At the GGA-PBE level, GeHf4SnN8 (Pm) (remark: doubtful: the cell and its end members may not have kept one structure) shows a mixing enthalpy with respect to Pm GeSn5N8 and Pm GeHf5N8 of 4.635 meV/atom.